DFT results

EAM (force field) run on Ni3Pt2Co2 in R3m, No. 160 (remark: without LO-TO splitting) finished: highest phonon wavenumber at q = 0 (without LO–TO splitting) = 295 1/cm
SOGGA run on Zn2Pt7Sr3 in C2/m, No. 12, neutral zinc self-interstitial (Zn(i)), supercell size: 48 atoms, reference: pure elements (remark: doubtful: it includes the strain energy of another functional's geometry) finished: energy of formation = 2.14 eV
r2SCAN+D3(BJ) run on Zn6Pd5 in C2/m, No. 12, (010)-oriented surface, t_film = 12.8 Å finished: theoretical energy gap = 0.00 eV
vdW-DF-C09 run on Ga2Rh3V in P4/mmm, No. 123 finished: theoretical energy gap = 0.00 eV
MGGAC run on SnZrS3Se in Imm2, No. 44, neutral sulfur-on-selenium antisite defect (SSe), supercell of 24 atoms finished: theoretical widest band gap in the vicinity of the Fermi level = 0.827 eV, theoretical E_LUMO − E_HOMO = 0.827 eV
LDA run on GaLaGe in P3m1, No. 156, neutral germanium vacancy (VGe), supercell size: 24 atoms, reference: pure elements finished: energy of formation = 1.85 eV
r2SCAN run on six-layer hexagonal barium ruthenate, barium-site lutetium (LuBa) (site 2 of 2), 1/6 substitution finished: energy of substitution = -0.20 eV
r2SCAN run on ZnAg2Ca3 in P4/mmm, No. 123 finished: theoretical energy gap = 0.00 eV
r2SCAN run on TiCrAgS4 in I212121, No. 24, titanium-site bismuth (BiTi), 1/4 substitution finished: M_tot per cell = 11.1 μB, largest local spin magnetic moment μ_spin = 2.825 μB
MACE-MPA-0 (machine-learned potential) run on AlGaPSb in Pm, No. 6, phosphorus-site selenium (SeP) (site 1 of 2), 1/8 substitution finished: energy of substitution = 0.01 eV
LDA run on VCdI4 in C2/m, sheet, 2 layers finished: conduction band minimum below the vacuum level = 4.43 eV
HSE06 run on Pt2Y3Si3 in Cmcm, No. 63, (110)-oriented surface, t_film = 7.8 Å finished: theoretical energy gap = 0.00 eV
LDA run on Pt3TeSe5 in R3 finished: theoretical energy gap = 0.00 eV
rMS-RPBEl run on UB2 in P6/mmm, neutral O interstitial, 36-atom cell, U-rich (remark: doubtful: it includes the strain energy of another functional's geometry) finished: energy of formation = 0.24 eV
optB88-vdW run on AuPtCa2 in P4/mmm, No. 123, gold-site indium (InAu), 1/8 substitution finished: density of states within about 0.4 eV of the Fermi energy = 0.436 states/eV per atom
vdW-DF run on Ir2ZrSi in Cmcm, No. 63, (001)-oriented surface, t_film = 3.4 Å finished: theoretical energy gap = 0.00 eV
LDA run on ordered Sn0.5Ge0.5 in Cm, No. 8, neutral germanium vacancy (VGe) (next to 2 Ge and 2 Sn), supercell of 36 atoms finished: density of states within about 0.4 eV of the Fermi energy = 0.245 states/eV per atom
optB86b-vdW run on PtNi3Rh4Ge4 in P-43m, No. 215 finished: formation energy = -0.30 eV per atom
r2SCAN run on Cu4Pt5Mo in P4/mmm, No. 123 finished: formation energy = -0.21 eV per atom
r2SCAN+D4 run on HgBeS2 in R3m, No. 160, (11-20)-oriented surface, t_film = 9.3 Å finished: γ_surf = 0.24 J m-2
HSE06 run on CaCo4In6 in I-42m, (001) surface, 9.5 Å film finished: theoretical energy gap = 0.00 eV
HSE06 run on hexagonal gadolinium(III) oxide, gadolinium-site erbium (ErGd), 1/12 substitution finished: theoretical E_LUMO − E_HOMO = 5.345 eV, M_tot per cell = 80 μB, largest local spin magnetic moment μ_spin = 6.844 μB
LDA run on MnAlB in C2/m, neutral Al vacancy, 36-atom cell, from the pure elements (remark: doubtful: it includes the strain energy of another functional's geometry) finished: energy of formation = 2.65 eV
r2SCAN run on Sc2O in I41/amd, (100) surface, 10.9 Å film finished: ⟨d_NN⟩ = 2.176 Å, film thickness (nucleus to nucleus) = 8.742 Å, minimum distance between any two atoms = 2.151 Å
GAM run on Bi2AgS3F in P21/m, No. 11, (010)-oriented surface, t_film = 9.8 Å finished: theoretical energy gap = 1.30 eV
vdW-DF2 run on OsKOCl4 in C2/m, No. 12, isolated sheet, 1 monolayer (remark: doubtful) finished: work function Φ = 7.09 eV
vdW-DF3-opt1 run on Hf4CN3 in C2/m finished: density of states within about 0.4 eV of the Fermi energy = 0.267 states/eV per atom
r2SCAN run on rutile SnO2 in P42/mnm, As substituting for O, 3.12% As finished: M_tot per cell = 1 μB, largest local spin magnetic moment μ_spin = 0.475 μB
HSE06 run on SrPb2F6 in Immm, neutral Sr interstitial, 36-atom cell finished: max. displacement of host atoms = 2.331 Å
HSE06 run on VMnMgP2O8F2 in P-1, No. 2, neutral oxygen vacancy (Vac(O)) (site 4 of 4), supercell of 30 atoms finished: theoretical E_LUMO − E_HOMO = 0.255 eV, M_tot per cell = 12 μB, largest local spin magnetic moment μ_spin = 4.003 μB
SCAN+rVV10 run on V2NbTa2C5 in R3m, neutral Nb-on-Ta antisite (site 2 of 2), 40-atom cell, from the pure elements (remark: doubtful: it includes the strain energy of another functional's geometry) finished: energy of formation = -0.07 eV
HSE06 run on MoSc3N4 in P2/c, No. 13 finished: density of states within about 0.4 eV of the Fermi energy = 0.116 states/eV per atom